At the transition-state theory on r2SCAN+rVV10 level, the reaction [CH2O]* + Mo(cht)(CO)3 → [CH2O]Mo(cht)(CO)2* + CO (Mo(cht)(CO)3 = tricarbonyl(cycloheptatriene)molybdenum) at a full inhibitor layer of trimethoxy(propyl)silane (bound by Si(nPr)(OMe)3 → SiC5H13O2* + CH2O* + ½ H2; 2.0 per nm²) on bare W(110) (1.48 nm² cell, gas at 10 Pa) (remark: not checked against measurements; from a constrained structure, not a true saddle; the constraint may raise the top; the separated products may be too high; with estimated vibrations) shows a log10 of the net turnover frequency in s⁻¹ at 150 °C, neglecting competing reactions of -20.8, a log10 of the net turnover frequency in s⁻¹ at 250 °C, neglecting competing reactions of -17.7 and a log10 of the net turnover frequency in s⁻¹ at 350 °C, neglecting competing reactions of -15.6. According to transition-state theory on rev-vdW-DF2//r2SCAN+rVV10, the reaction O-H* + Ru(tmm)(CO)3 → O-Ru(CO)3(tmm·H)* (Ru(tmm)(CO)3 = tricarbonyl(trimethylenemethane)ruthenium) at a full inhibitor layer of bis(dimethylamino)dimethylsilane (bound by SiMe2(NMe2)2 + H* → SiC4H12N* + C2H7N; 1.8 per nm²), less one molecule per cell, on amorphous Al2O3 with 7.2 OH per nm² (1.11 nm² cell, gas at 10 Pa) (remark: not checked against measurements; no saddle was found; one patch of a glass that a learned potential made; the product can fall back, so it assumes a further step that takes 1 s; the products lie above the transition state; the slab has a lower form; with estimated vibrations) has a log10 of the net turnover frequency in s⁻¹ at 150 °C, neglecting competing reactions of -16.4, a log10 of the net turnover frequency in s⁻¹ at 250 °C, neglecting competing reactions of -16.0 and a log10 of the net turnover frequency in s⁻¹ at 350 °C, neglecting competing reactions of -15.7. According to transition-state theory on optB88-vdW//r2SCAN+rVV10, the reaction W(CO)6 → W(CO)5* + CO at a full inhibitor layer of (dimethylamino)trimethylsilane (bound by SiMe3(NMe2) + H* → SiC3H9* + C2H7N; 2.8 per nm²), less one molecule per cell, on non-crystalline SiO<sub>2</sub> with 4.1 surface OH groups per square nanometer (1.45 nm² cell, gas at 10 Pa) (remark: not checked against measurements; one patch of a glass that a learned potential made; the slab has a lower form; with estimated vibrations) has a log10 of the net turnover frequency in s⁻¹ at 150 °C, neglecting competing reactions of -11.0, a log10 of the net turnover frequency in s⁻¹ at 250 °C, neglecting competing reactions of -9.0 and a log10 of the net turnover frequency in s⁻¹ at 350 °C, neglecting competing reactions of -7.7. According to transition-state theory on optB88-vdW//r2SCAN+rVV10, the reaction RuO4 → RuO3* + O* at a full inhibitor layer of butylamine (bound by BuNH2 → C4H10N* + ½ H2; 5.6 per nm²) on clean TiN(100) surface (1.78 nm² cell, gas at 10 Pa) (remark: not checked against measurements; an unconfirmed saddle; other bonds change too; the inhibitors move aside, over an unknown barrier; with estimated vibrations) has a log10 of the net turnover frequency in s⁻¹ at 150 °C, neglecting competing reactions of 4.3, a log10 of the net turnover frequency in s⁻¹ at 250 °C, neglecting competing reactions of 4.3 and a log10 of the net turnover frequency in s⁻¹ at 350 °C, neglecting competing reactions of 4.2. According to transition-state theory on optB88-vdW//r2SCAN+rVV10, the reaction Mo(cht)(CO)3 → C10H7MoO3* + H* (by C-H scission; Mo(cht)(CO)3 = tricarbonyl(cycloheptatriene)molybdenum) on clean Ru(0001) surface (1.01 nm² cell, gas at 10 Pa) (remark: r2SCAN+rVV10 missed its lab check on sticking probabilities; assumes that the H is carried off; other bonds change too; the adsorbed molecule has a nearly broken bond) has a log10 of the net turnover frequency in s⁻¹ at 150 °C, neglecting competing reactions of 3.1, a log10 of the net turnover frequency in s⁻¹ at 250 °C, neglecting competing reactions of 4.1, a log10 of the net turnover frequency in s⁻¹ at 350 °C, neglecting competing reactions of 4.1 and a log10 of the net turnover frequency in s⁻¹ at 450 °C, neglecting competing reactions of 4.1. At the transition-state theory on r2SCAN+rVV10 level, the reaction N-H* + HfCp(NMe2)3 → N-Hf(C5H5)(NMe2)2* + HNMe2 (HfCp(NMe2)3 = (cyclopentadienyl)tris(dimethylamido)hafnium) on non-crystalline Si<sub>3</sub>N<sub>4</sub> with areal densities of 4.3 F and 4.3 NH per square nanometre (1.16 nm² cell, gas at 10 Pa) (remark: this method missed its lab check on sticking probabilities; crowded by its periodic images; its edge-sharing tetrahedra may be unusually reactive; one patch of a glass that a learned potential made; other bonds change too; the adsorbed molecule has a nearly broken bond; the slab has a lower form) shows a log10 of the net turnover frequency in s⁻¹ at 150 °C, neglecting competing reactions of -1.4, a log10 of the net turnover frequency in s⁻¹ at 250 °C, neglecting competing reactions of -2.3, a log10 of the net turnover frequency in s⁻¹ at 350 °C, neglecting competing reactions of -2.9 and a log10 of the net turnover frequency in s⁻¹ at 450 °C, neglecting competing reactions of -3.3. According to transition-state theory on ωB97M-V//r2SCAN+rVV10, the reaction O-[C5H13O2Si]* + MoO2Cl2 → O-MoO2Cl* + [C5H13O2Si]Cl* at a full inhibitor layer of trimethoxy(propyl)silane (bound by Si(nPr)(OMe)3 + H* → SiC5H13O2* + CH4O; 2.5 per nm²), less one molecule per cell, on non-crystalline HfO<sub>2</sub> with 6.7 surface OH groups per square nanometer (1.19 nm² cell, gas at 10 Pa) (remark: not checked against measurements; one patch of a glass that a learned potential made; the product can fall back, so it assumes a further step that takes 1 s; with estimated vibrations) has a log10 of the net turnover frequency in s⁻¹ at 250 °C, neglecting competing reactions of -6.5, a log10 of the net turnover frequency in s⁻¹ at 400 °C, neglecting competing reactions of -6.8 and a log10 of the net turnover frequency in s⁻¹ at 550 °C, neglecting competing reactions of -8.0. At the transition-state theory on r2SCAN+rVV10 level, the reaction C4H7O* → C3H7* + CO* at a full inhibitor layer of butanoic acid (bound by nPrCOOH → C4H7O* + O* + ½ H2; 3.9 per nm²) on bare Mo(110) (1.54 nm² cell) (remark: this method missed its lab check on layers' densities and losses; faster ways of decomposing weren't searched; the product can fall back, so it assumes a further step that takes 1 s; the products may lie far above their lowest places) shows a log10 of the net turnover frequency in s⁻¹ at 150 °C, neglecting competing reactions of -16.1, a log10 of the net turnover frequency in s⁻¹ at 250 °C, neglecting competing reactions of -13.0, a log10 of the net turnover frequency in s⁻¹ at 350 °C, neglecting competing reactions of -10.9 and a log10 of the net turnover frequency in s⁻¹ at 450 °C, neglecting competing reactions of -9.4.